Computed values

At the rev-vdW-DF2 level, CHC(C)CH adsorbed on Mo(111) shows a total net Bader charge summed over the adsorbate atoms of -2.28 e, a work function change upon adsorption at one adsorbate per 1.2 nm² of -0.10 eV and a highest adsorbate normal-mode frequency (harmonic approximation) of 2982 cm⁻¹.
At the rev-vdW-DF2 level, hfac adsorbed on Ru(0001) (hfac: hexafluoroacetylacetonate) shows a total net Bader charge summed over the adsorbate atoms of -1.40 e, a work function change upon adsorption at one adsorbate per 1.59 nm² of 0.17 eV and a highest adsorbate normal-mode frequency (harmonic approximation) of 3085 cm⁻¹.
At the r2SCAN+rVV10 level, CH₄ adsorbed on hydroxylated hexagonal La₂O₃(0001) with 10.0 OH per nm² (coverage 0.83 per nm², intact) (remark: one of several forms of this termination; the surface is metastable, as it has a lower form) shows a q_ads (Bader, net) of -0.01 e and a shift in the local vacuum level above the surface upon adsorption of 0.01 eV.
According to rev-vdW-DF2, Ti(CH2)(CH3) adsorbed on Si-terminated C49-TiSi2(021) (axes a < c < b) has a total net Bader charge summed over the adsorbate atoms of -0.32 e, a work function change upon adsorption at one adsorbate per 1.36 nm² of -0.26 eV and a highest adsorbate normal-mode frequency (harmonic approximation) of 2992 cm⁻¹.
At the r2SCAN+rVV10 level, CF on clean Si(100)-p(2×2) with buckled dimers (coverage 0.85 per nm², intact) (remark: at best metastable, as a reacted form is lower in r2SCAN+rVV10) shows a q_ads (Bader, net) of -1.52 e, a shift in the local vacuum level above the surface upon adsorption of 0.09 eV and an adsorbate spin magnetic moment from Hirshfeld partitioning (absolute value) of 0.62 μ_B.
According to r2SCAN+rVV10, tricarbonyl(1,3-cyclohexadiene)ruthenium adsorbed on TiN(111), with a full layer of O in the places of the next N (coverage 1.08 per nm², intact) (remark: an idealized termination) has a q_ads (Bader, net) of 0.06 e and a change in work function on adsorption (ΔΦ) of -0.21 eV.
According to r2SCAN+rVV10, Si(OEt)4 adsorbed on hydroxylated bixbyite Y2O3(111), with 3.1 bridging OH per nm² (coverage 0.52 per nm², intact) has a q_ads (Bader, net) of -0.07 e and a shift in the local vacuum level above the surface upon adsorption of 0.06 eV.
At the rev-vdW-DF2 level, Cu(111) with adsorbed CHCHCHCHCH shows a total net Bader charge summed over the adsorbate atoms of -0.92 e, a work function change upon adsorption at one adsorbate per 0.9 nm² of -0.69 eV and a highest adsorbate normal-mode frequency (harmonic approximation) of 2987 cm⁻¹.
According to rev-vdW-DF2, IrCp(CO) adsorbed on Si-terminated IrSi(011) (axes b < a < c) (remark: some starts fell apart, so it may be short-lived) has a total net Bader charge summed over the adsorbate atoms of -0.47 e, a work function change upon adsorption at one adsorbate per 1.57 nm² of -0.43 eV and a highest adsorbate normal-mode frequency (harmonic approximation) of 3112 cm⁻¹.
According to r2SCAN+rVV10, Si₀.₅Ge₀.₅(100)-(2×1) with Cl-capped dimers (one Cl per dimer atom) and adsorbed O₂ (coverage 0.82 per nm², intact) (remark: one random arrangement of the alloy; at best metastable, as a reacted form is lower in r2SCAN+rVV10; a bond of the surface opens) has a q_ads (Bader, net) of -1.70 e, a shift in the local vacuum level above the surface upon adsorption of -0.15 eV and an adsorbate spin magnetic moment from Hirshfeld partitioning (absolute value) of 0.00 μ_B.
According to rev-vdW-DF2, BC adspecies on the Si termination of Mo₃Si(110) has a total net Bader charge summed over the adsorbate atoms of -1.93 e, a work function change upon adsorption at one adsorbate per 1.35 nm² of 0.09 eV and a highest adsorbate normal-mode frequency (harmonic approximation) of 1339 cm⁻¹.
At the r2SCAN+rVV10 level, GaMe3 adsorbed on chlorinated rutile TiO2(110), with 2.6 terminal Cl and 2.6 bridging Cl per nm² (coverage 0.87 per nm², intact) (remark: at best metastable, as a reacted form is lower in r2SCAN+rVV10) shows a q_ads (Bader, net) of 0.11 e and a shift in the local vacuum level above the surface upon adsorption of -0.27 eV.
At the rev-vdW-DF2 level, chain-C6 adsorbed on Ni-terminated δ-Ni2Si(100) (axes b < a < c) (chain-C6: a chain of bare carbon atoms) shows a total net Bader charge summed over the adsorbate atoms of -1.47 e, a work function change upon adsorption at one adsorbate per 1.05 nm² of 0.30 eV and a highest adsorbate normal-mode frequency (harmonic approximation) of 1913 cm⁻¹.
According to rev-vdW-DF2, Co(0001) with adsorbed CH₃NC(CH₃)(O)NCH₃ has a total net Bader charge summed over the adsorbate atoms of -1.15 e, a work function change upon adsorption at one adsorbate per 0.85 nm² of -1.16 eV and a highest adsorbate normal-mode frequency (harmonic approximation) of 3050 cm⁻¹.
According to r2SCAN+rVV10, EtOH adsorbed on a free monolayer of h-BN (coverage 0.74 per nm², intact) has a q_ads (Bader, net) of -0.02 e and a shift in the local vacuum level above the surface upon adsorption of 0.22 eV.
At the r2SCAN+rVV10 level, AlCl₃ on a-SiO₂ with 2.1 OSiMe3 and 2.1 OH per nm² (coverage 0.69 per nm², intact) (remark: distant slab atoms move, so it may depend on the cell's size; one small patch, and a learned potential made the glass; the surface is metastable, as it has a lower form) shows a q_ads (Bader, net) of 0.03 e and a shift in the local vacuum level above the surface upon adsorption of -0.05 eV.